Calculated properties

* AlN(10-10), with one NH2 on each top Al and one H on each top N, O atom (bonded to Mo; accepting an H bond from N; one of 2 alike) of intact adsorbed MoO2Cl2, coverage 1.08 per nm²: r2SCAN+rVV10 interatomic distance between bonded O and Mo atoms 1.72 Å, H···A hydrogen-bond length (accepted from N) 2.09 Å, height along the surface normal, measured from the adsorbate-free slab's topmost heavy atom 0.8 Å